ilmenite-type NaMnCl3: theory against experiment

Density. Measurements give 2.62 g/cm³ (ilmenite type, 293 K, immersion in toluene). Calculations give 2.575 g/cm³ with DFT-HSE06, 2.64 g/cm³ with DFT-r2SCAN, 2.55 g/cm³ with DFT-PBE, 2.693 g/cm³ with DFT-PBEsol, 2.67 g/cm³ with r²SCAN+U+rVV10, 2.61 g/cm³ with r²SCAN+U and 2.7 g/cm³ with r²SCAN+rVV10.